crystal  case  functional  calculated band gap [eV]  experiment
monoclinic WNiO4  (001)-oriented surface, 4.9 Å slab  HSE  3.79  bulk WNiO4 (wolframite, P2/c): band gap = 2.97 eV